Simulation summary

Calculations on Bi2O2Se(103) [I4/mmm] with a GeTe(110) [Fm-3m] overlayer with r2SCAN+rVV10 yield a work of separation of 0.581 J/m², a shortest distance across of 1.91 Å and an interface dipole of 0.718 eV.